Calculated properties

* Al2PBr (Cm, monoclinic): PBE+D3(BJ) average first-shell bond length around the P site 2.333 angstrom
* AlB3P4 (C2/m, monoclinic): PBE+D3(BJ) average first-shell bond length around the P site 1.869 angstrom
* In2AlBP4 (Cm, monoclinic): r²SCAN (remark: doubtful: the result may have an error that comes from the set-up or the analysis) average first-shell bond length around the P site 2.272 angstrom
* AlBP2 (C2/m): rev-vdW-DF2 average first-shell bond length around the P site 1.947 angstrom
* Zr4GeP7 (Pm, monoclinic): r²SCAN average first-shell bond length around the P site 2.708 angstrom
* Sn2GeSi3P8 (Pm, monoclinic): PBEsol average first-shell bond length around the P site 2.311 angstrom
* GaAl2BP4 (Cm, monoclinic): PBEsol (remark: doubtful: the result may have an error that comes from the set-up or the analysis) average first-shell bond length around the P site 2.231 angstrom
* Ga7BP8 (Pm, monoclinic): r²SCAN average first-shell bond length around the P site 2.276 angstrom
* In2GaBP4 (Pm): PBEsol average first-shell bond length around the P site 2.311 angstrom